[DFT-r2SCAN] Sn2Ni3Sb (space group Cmcm), (110)-oriented surface, 5.9 Å thick: near-Fermi-level density of states (DOS, window half-width ≈ 0.2 eV) = 0.591 states/eV per atom